First-principles data

Within r2SCAN, Zn$_{3}$Pd$_{2}$Ce [P6/mmm, No. 191] is found to have a density of 8.58 g/cc, an energy above the convex hull of competing phases of -11 meV/atom, a cohesive energy per atom of 3.38 eV/atom and an electronic density of states at the Fermi level N(E$_{F}$) of 0.73 per eV per atom. LiGe$_{2}$Te$_{3}$ [Pnma, No. 62] was studied in r2SCAN+rVV10, where its density equals 5.55 g/cc, its energy above the convex hull of competing phases equals 45 meV/atom, its cohesive energy per atom equals 3.18 eV/atom and its electronic density of states at the Fermi level N(E$_{F}$) equals 0.20 per eV per atom.